DFT results

(1 1 0) MnCu3Al4 surface (P4/mmm), 4.1 Å film | r2SCAN | density of states within about 0.2 eV of the Fermi level: 0.376 states/eV per atom | largest spin moment on one atom: 4.090 μB
(11-20) Hf2Ta2C3 surface (R3m), 8.0 Å film | PBEsol | density of states within about 0.2 eV of the Fermi level: 0.616 states/eV per atom